First-principles data

Task: estimate the DFT-r2SCAN result for lithium cobalt iron sulfide (Li4CoFeS4) (Pc).
Answer: shear modulus 14 GPa and Young's modulus 37 GPa

Task: estimate the DFT-PBEsol result for Nb5Ga3 intermetallic (I4/mcm).
Answer: shear modulus 84 GPa and Young's modulus 219 GPa

Task: estimate the r2SCAN+rVV10 result for SbTeI (P3m1).
Answer: shear modulus 13 GPa and Young's modulus 33 GPa

Task: estimate the r2SCAN+U result for iron vanadium oxide (FeV2O5) (P-1).
Answer: shear modulus 62 GPa and Young's modulus 159 GPa

Q: What does r2SCAN+U give for lithium manganese iron oxide (LiMnFeO3) (Cm)?
A: The shear modulus is 35 GPa and the Young's modulus is 94 GPa.

Task: estimate the DFT-r2SCAN result for lithium niobium phosphide (Li5NbP3) (Imm2).
Answer: shear modulus 34 GPa and Young's modulus 83 GPa

Q: What does r2SCAN+U give for Li3MnNb3O7 (P3m1)?
A: The shear modulus is 82 GPa and the Young's modulus is 210 GPa.

Q: What does DFT-r2SCAN give for cobalt molybdenum nitride (Co3Mo8N12) (P-31m)?
A: The shear modulus is 174 GPa and the Young's modulus is 436 GPa.

Task: estimate the r2SCAN+rVV10 result for Ag2SiO3 (P212121).
Answer: shear modulus 19 GPa and Young's modulus 53 GPa

Q: What does DFT-r2SCAN give for scandium cobalt hydride (ScCo2H) (C2/m)?
A: The shear modulus is 51 GPa and the Young's modulus is 136 GPa.

Q: What does r2SCAN+U give for MnPoO3 (Pnma)?
A: The shear modulus is 50 GPa and the Young's modulus is 130 GPa.

Q: What does DFT-r2SCAN give for Nb5Pd intermetallic (Cmmm)?
A: The shear modulus is 61 GPa and the Young's modulus is 164 GPa.